Task: estimate the DFT-PBE result for a (100)-oriented surface of tetragonal NbTiO<sub>4</sub> (niobium titanium oxide) in I-4m2 (film thickness 5.9 Å).
Answer: work function Φ 3.39 eV

Q: What does DFT-PBEsol give for a (110)-oriented surface of tetragonal RuNiGe<sub>2</sub> (ruthenium nickel germanide) in P4/mmm (film thickness 8.5 Å)?
A: The work function Φ is 4.70 eV.

Task: estimate the r2SCAN+SOC result for the (11-20) trigonal In<sub>2</sub>BPSb<sub>2</sub> surface in P3m1 (film thickness 6.3 Å).
Answer: work function Φ 4.23 eV

Task: estimate the DFT (LDA) result for the (110) cubic In surface in Im-3m (film thickness 13.2 Å).
Answer: work function Φ 4.17 eV
In the lab, In (tetragonal, I4/mmm) shows a work function of 4.12 eV.

Task: estimate the DFT-PBEsol result for the (001) surface of fcc La in Fm-3m (12.8 Å film).
Answer: work function Φ 2.93 eV
When La (α, hexagonal, P63/mmc) is measured, the work function is 3.5 eV.

Q: What does DFT-PBEsol give for a (001)-oriented surface of cubic YP (yttrium phosphide) in Fm-3m (film thickness 11.2 Å)?
A: The work function Φ is 4.06 eV.

Q: What does rev-vdW-DF2 give for the (10-10) surface of AuCuSn2 in P-3m1 (14.9 Å film)?
A: The work function Φ is 4.38 eV.

Q: What does DFT (LDA) give for the (111) surface of NiSi2 in Fm-3m (12.6 Å film)?
A: The work function Φ is 4.78 eV.
Measurements on NiSi2 (Fm-3m) find a work function of 5.03 eV.

Q: What does DFT-PBEsol give for the (10-10) surface of CoAg in P63/mmc (6.9 Å film)?
A: The work function Φ is 4.84 eV.

Task: estimate the optB86b-vdW result for a sheet of HfSTe in P3m1 (3 layers) (remark: doubtful).
Answer: work function Φ 4.80 eV

Task: estimate the PBE+D3(BJ) result for a sheet of LaCI in C2/m (2 layers).
Answer: work function Φ 4.58 eV

Task: estimate the DFT-PBE result for a (110)-oriented surface of tetragonal CoAgAl<sub>2</sub> intermetallic in P4/mmm (film thickness 8.2 Å).
Answer: work function Φ 4.69 eV

Q: What does WC give for a (10-10) film of AgTiGe (about 12 Å thick (on the ordered crystal's own axes), with Tl for the outermost Ag)?
A: The work function Φ is 3.42 eV.

Task: estimate the DFT-PBE result for a neutral vacancy on the Si sublattice (V<sub>Si</sub>) in a sheet of Pb<sub>3</sub>SiC<sub>2</sub> (simulation box of 24 atoms) (remark: doubtful).
Answer: work function Φ 4.51 eV

Task: estimate the DFT-PBE result for the (111) surface of LaIn3 in Pm-3m (8.3 Å film).
Answer: work function Φ 3.56 eV

Task: estimate the PBE+D3(BJ) result for a 2D form of monoclinic HfZrTi<sub>2</sub>Se<sub>8</sub> (hafnium zirconium titanium selenide) in P2/m (number of layers: 1).
Answer: work function Φ 5.27 eV